DFT results

According to DFT (PBEsol), ilmenite-type zinc metatitanate (+2% (0001) biaxial strain) has a calculated band gap of 3.01 eV. Experimentally, unstrained ZnTiO3 (R-3) has a band gap of 3.1 eV. According to SOGGA, Sr2MgCl6 in C2/m has a mean electronic relative permittivity of 3.199 and a long-wavelength refractive index (mean over directions) of 1.788.